According to r2SCAN+U, NiCO4 [P2_1] has a bulk modulus of 76 GPa.
At the r2SCAN meta-GGA level, CoAlCr4S8 [F-43m] shows an electrons per atom (filled shells, Co 3d) of 7.6, a band centre from the valence band top (filled shells, Co 3d) of -1.90 eV, an electrons per atom (filled shells, Al 3p) of 1.6, an electrons per atom (filled shells, Cr 3d) of 4.7, a band centre from the valence band top (filled shells, Cr 3d) of -2.97 eV and an electrons per atom (filled shells, S 3p) of 4.7.
At the r2SCAN meta-GGA level, LiAsTeO6 [P-31c] shows a mean Bader charge (Li) of 0.93 e, a mean Bader charge (As) of 2.86 e, a mean Bader charge (Te) of 3.41 e and a mean Bader charge (O) of -1.20 e.
According to r2SCAN meta-GGA, YSc [C2/m] has a mean Bader charge (Y) of 0.52 e.